Calculated properties

| compound | space group | theory | energy of formation [eV per atom] |
|---|---|---|---|
| AuScCl4 | C2/m | PET-OMat-S+D3(BJ) (machine-learned potential) | -1.56 |